Within PBEsol, monoclinic Al3GaSc2N6 (space group Cm) is found to have a shortest distance from Sc to its first shell of neighbours of 2.130 Å and a longest distance from Sc to its first shell of neighbours of 2.239 Å.

monoclinic AlScY2N4 (space group P2/m) was studied in r²SCAN, where its shortest distance from Sc to its first shell of neighbours equals 2.253 Å and its longest distance from Sc to its first shell of neighbours equals 2.288 Å.

Within PBEsol, monoclinic ordered Sc0.5In0.5N (space group C2/m) is found to have a shortest distance from Sc to its first shell of neighbours of 2.224 Å and a longest distance from Sc to its first shell of neighbours of 2.296 Å.

monoclinic ordered Sc0.8Al0.2N (space group C2/m) was studied in PBE, where its shortest distance from Sc to its first shell of neighbours equals 2.213 Å and its longest distance from Sc to its first shell of neighbours equals 2.303 Å.